Our DFT code (r2SCAN, Freysoldt) predicts that threefold vacancy beside Nb and Mg in HfO2 at Δμ(O) = −2 eV has a thermodynamic trap depth for the first electron of 1.81 eV, a correlation energy (U) of 0.527 eV and an E_bind of 1.66 eV.
Our DFT code (r2SCAN, Freysoldt) predicts that threefold vacancy beside Nb and Sr in ZrO2 at Δμ(O) = −1 eV has a thermodynamic trap depth for the first electron of 1.23 eV, a correlation energy (U) of 0.405 eV and an E_bind of 2.02 eV.
VASP (HSE06 single points, Freysoldt) predicts that Y2O3 with a four-coordinated vacancy next to aluminum under Δμ(O) = −2 eV conditions has a thermodynamic trap depth for the first electron of 2.00 eV and a first-electron relaxation energy of 0.951 eV.